Simulation summary

Sb<sub>2</sub>S<sub>3</sub> (C2/m, no. 12), S-site P (3-fold site), 1 out of 18 by PET-OMat-S+D3(BJ) (machine-learned potential) => ΔE<sub>sub</sub> 1.24 eV
TiMoN<sub>2</sub> (P-6m2, no. 187), Ti-site Bi, 1 out of 9 by PBEsol => ΔE<sub>sub</sub> 7.21 eV
zinc-blende GaN (F-43m), O substituting for N, 1 in 16 by LDA (remark: doubtful) => ΔE<sub>sub</sub> -1.00 eV
LiAg<sub>7</sub> (Fm-3m, no. 225), Ag-site Mg (next to 12 Ag), 1 out of 28 by LDA => ΔE<sub>sub</sub> -0.86 eV
NbMoTi<sub>2</sub>Si<sub>4</sub> (Pmm2, no. 25), Ti-site Hf (next to 4 Mo and 6 Si), 1 out of 8 by PBEsol => ΔE<sub>sub</sub> 0.40 eV
tetragonal HfO<sub>2</sub>, Hf-site Ta, 1 out of 8 by PET-OMat-S (machine-learned potential) => ΔE<sub>sub</sub> 3.49 eV
Y<sub>2</sub>GeSiO<sub>7</sub> (Cm, no. 8), O-site N (site 1 of 5), 1 out of 21 by MACE-MPA-0 (machine-learned potential) => ΔE<sub>sub</sub> 4.76 eV
InAlSb<sub>2</sub> (R3m, no. 160), Sb-site Ge (next to 3 Al and 1 In), 1 out of 14 by r²SCAN (remark: doubtful) => ΔE<sub>sub</sub> 0.91 eV